Simulation summary

Task: estimate the DFT-PBEsol result for rhombohedral GaPdO2 (R-3m, no. 166).
Answer: mean atomic volume 11.2 Å³/atom

Task: estimate the DFT-r2SCAN result for the monoclinic Pt6Rh2Ru(010) surface (C2/m, no. 12) (film 7.7 angstroms in thickness).
Answer: near-Fermi-level density of states (DOS, window half-width ≈ 0.2 eV) 1.512 states/eV per atom

Q: What does DFT-r2SCAN give for the (010) surface of NaO (Immm) (12.1 Å film)?
A: The surface energy σ is 0.58 J m⁻².

Q: What does rev-vdW-DF2 give for orthorhombic AlPd4La (Cmmm, no. 65)?
A: The near-Fermi-level density of states (DOS, window half-width ≈ 0.4 eV) is 0.361 states/eV per atom.